Computed values

According to r2SCAN+U, orthorhombic V₂ZrO₆ (Pca2₁, No. 29) has a ρ of 5.18 g cm⁻³ and a formation energy with respect to competing phases of 16 meV per atom.

At the r²SCAN level, orthorhombic Sr₂TeO₅ (Pnma, No. 62) (no spin) shows a ρ of 5.73 g cm⁻³ and a crystal binding energy relative to isolated atoms of 4.83 eV per atom.

According to r2SCAN+rVV10, monoclinic TeS₅ (C2, No. 5) has a ρ of 3.07 g cm⁻³, a formation energy with respect to competing phases of 48 meV per atom and a crystal binding energy relative to isolated atoms of 2.93 eV per atom.

According to r2SCAN+rVV10, monoclinic Rh₂SiSe₅ (P2/m, No. 10) has a ρ of 6.26 g cm⁻³, a formation energy with respect to competing phases of -30 meV per atom and a crystal binding energy relative to isolated atoms of 4.32 eV per atom.

At the r2SCAN+rVV10 level, ScSBr (Pmmn) shows a ρ of 3.43 g cm⁻³, a formation energy with respect to competing phases of -9 meV per atom and a crystal binding energy relative to isolated atoms of 5.03 eV per atom.

According to r²SCAN, orthorhombic Y₅B (Cmcm, No. 63) has a ρ of 4.50 g cm⁻³, a formation energy with respect to competing phases of 79 meV per atom, a crystal binding energy relative to isolated atoms of 4.54 eV per atom and a total density of states (TDOS) at E_F of 0.93 per eV per atom.

At the HSEsol level, Na4Li7Cu3SnTe9 (C2221) shows a ρ of 4.60 g cm⁻³ and a formation energy with respect to competing phases of 56 meV per atom.

According to r²SCAN, Zn3Fe2SiS8 (P-4) has a ρ of 3.47 g cm⁻³, a formation energy with respect to competing phases of 46 meV per atom and a crystal binding energy relative to isolated atoms of 3.74 eV per atom.

At the r2SCAN+rVV10 level, trigonal MoGa₃O₆ (P3̄m1, No. 164) shows a ρ of 6.32 g cm⁻³, a formation energy with respect to competing phases of 112 meV per atom and a crystal binding energy relative to isolated atoms of 5.20 eV per atom.

At the r2SCAN+rVV10 level, GeV2S5 (P21/m) shows a ρ of 3.59 g cm⁻³, a formation energy with respect to competing phases of 19 meV per atom and a crystal binding energy relative to isolated atoms of 4.58 eV per atom.

At the r2SCAN+rVV10 level, tetragonal Sr₅B₂C₄ (P4/m, No. 83) shows a ρ of 3.75 g cm⁻³, a formation energy with respect to competing phases of 216 meV per atom, a crystal binding energy relative to isolated atoms of 4.85 eV per atom and a total density of states (TDOS) at E_F of 0.27 per eV per atom.

At the r²SCAN level, monoclinic SnSrGeO₅ (C2/c, No. 15) shows a ρ of 5.50 g cm⁻³ and a crystal binding energy relative to isolated atoms of 5.19 eV per atom.

According to r²SCAN, tetragonal IrLa₂Ge₂ (I4₁/amd, No. 141) has a ρ of 8.34 g cm⁻³, a crystal binding energy relative to isolated atoms of 5.46 eV per atom and a total density of states (TDOS) at E_F of 0.838 per eV per atom.

At the r2SCAN+rVV10 level, orthorhombic RhZn₂BiO₅ (Cmcm, No. 63) shows a ρ of 7.93 g cm⁻³, a formation energy with respect to competing phases of 38 meV per atom, a crystal binding energy relative to isolated atoms of 4.24 eV per atom and a total density of states (TDOS) at E_F of 0.07 per eV per atom.

According to r2SCAN+rVV10, Sn2SbO6 (P-1) has a ρ of 6.84 g cm⁻³, a formation energy with respect to competing phases of 10 meV per atom and a crystal binding energy relative to isolated atoms of 4.80 eV per atom.

At the r2SCAN+rVV10 level, monoclinic RuGa₂OS₂ (P2₁/c, No. 14) shows a ρ of 5.15 g cm⁻³, a formation energy with respect to competing phases of 252 meV per atom and a crystal binding energy relative to isolated atoms of 4.47 eV per atom.

At the r2SCAN+rVV10 level, tetragonal Al₂BeGe₂As₄ (P4̄, No. 81) shows a ρ of 4.39 g cm⁻³, a formation energy with respect to competing phases of 21 meV per atom and a crystal binding energy relative to isolated atoms of 3.88 eV per atom.

At the r²SCAN level, monoclinic Y₄N₂SeS₂ (C2/m, No. 12) shows a ρ of 4.44 g cm⁻³, a formation energy with respect to competing phases of 19 meV per atom and a crystal binding energy relative to isolated atoms of 6.01 eV per atom.

At the r2SCAN+rVV10 level, monoclinic Bi₂Au₄S (C2/m, No. 12) shows a ρ of 12.94 g cm⁻³, a formation energy with respect to competing phases of 49 meV per atom, a crystal binding energy relative to isolated atoms of 3.41 eV per atom and a total density of states (TDOS) at E_F of 0.27 per eV per atom.

At the r2SCAN+rVV10 level, cubic Cs₃SbTe₄ (I4̄3m, No. 217) shows a ρ of 4.60 g cm⁻³, a formation energy with respect to competing phases of 37 meV per atom and a crystal binding energy relative to isolated atoms of 2.73 eV per atom.

According to r2SCAN+U, triclinic Sc₂FeYO₆ (P1̄, No. 2) has a ρ of 4.50 g cm⁻³ and a formation energy with respect to competing phases of 43 meV per atom.

According to r²SCAN, SrSn (Cmcm) has a ρ of 4.91 g cm⁻³, a formation energy with respect to competing phases of -77 meV per atom, a crystal binding energy relative to isolated atoms of 3.30 eV per atom and a total density of states (TDOS) at E_F of 0.37 per eV per atom. When it is measured, the density is 5.02 g/cm³ (CrB type, X-ray diffraction).

At the r2SCAN+rVV10 level, triclinic NiSi₂Se₅F (P1, No. 1) shows a ρ of 4.10 g cm⁻³, a formation energy with respect to competing phases of 44 meV per atom, a crystal binding energy relative to isolated atoms of 4.04 eV per atom and a total density of states (TDOS) at E_F of 0.14 per eV per atom.

At the r²SCAN level, orthorhombic Al₂Ba₂Se₅ (Pbca, No. 61) shows a ρ of 4.56 g cm⁻³, a formation energy with respect to competing phases of 7 meV per atom and a crystal binding energy relative to isolated atoms of 4.37 eV per atom.